Calculated properties

PET-MAD-S 1.6 (machine-learned potential) run on NbV2Sb (space group Ama2, no. 40) finished: frequency of the lowest Γ-point optical mode (negative values denote imaginary frequencies) = 97.50 cm^-1
MACE-MPA-0 (machine-learned potential) run on IrNi7 (space group Fm-3m, no. 225) finished: frequency of the lowest Γ-point optical mode (negative values denote imaginary frequencies) = 103.3 cm^-1
DFT (PBEsol) run on Rb2NaSbO4 (space group I-4, no. 82) finished: frequency of the lowest Γ-point optical mode (negative values denote imaginary frequencies) = 33.41 cm^-1, average high-frequency dielectric constant = 2.853, static refractive index n(0) averaged over directions = 1.689, double refraction (ne − no) = -0.012
hybrid DFT (HSE06) run on Ta5Co4Mo (space group P4/mmm, no. 123) finished: frequency of the lowest Γ-point optical mode (negative values denote imaginary frequencies) = 32.91 cm^-1
DFT (r2SCAN) run on Ni5FeCo4 (space group P4/mmm, no. 123) finished: frequency of the lowest Γ-point optical mode (negative values denote imaginary frequencies) = 88.56 cm^-1
DFT (PBEsol) run on Sb2GaP3 (space group Immm, no. 71) finished: frequency of the lowest Γ-point optical mode (negative values denote imaginary frequencies) = -84.62 cm^-1
DFT (LDA) run on NiB4 (space group R-3m, no. 166) finished: frequency of the lowest Γ-point optical mode (negative values denote imaginary frequencies) = 297.4 cm^-1
PET-OMat-S (machine-learned potential) run on Zr2Co2Cu (space group Immm, no. 71) finished: frequency of the lowest Γ-point optical mode (negative values denote imaginary frequencies) = 128.3 cm^-1
hybrid DFT (HSE06) run on magnesium boron nitride (Mg3BN3) (space group P4/mmm, no. 123), (100) plane strained biaxially by -0.75% finished: frequency of the lowest Γ-point optical mode (negative values denote imaginary frequencies) = 149.2 cm^-1
PET-MAD-S 1.6 (machine-learned potential) run on C3Ge12Si (space group R3m, no. 160) finished: frequency of the lowest Γ-point optical mode (negative values denote imaginary frequencies) = 34.80 cm^-1
DFT (PBEsol) run on CuAlTiSe4 (space group I-4) finished: frequency of the lowest Γ-point optical mode (negative values denote imaginary frequencies) = 51.23 cm^-1, strong-absorption edge at α = 10 × 10⁴ cm⁻¹ = 1.375 eV, optical reflectivity at a wavelength of 589 nm = 38.13 %, refractive index at a wavelength of 589 nm = 3.510, extinction coefficient at 589 nm = 1.533, refractive index at a wavelength of 193 nm = 1.898
MACE-MPA-0 (machine-learned potential) run on Pt5Cu (space group P-62m, no. 189) finished: frequency of the lowest Γ-point optical mode (negative values denote imaginary frequencies) = 41.51 cm^-1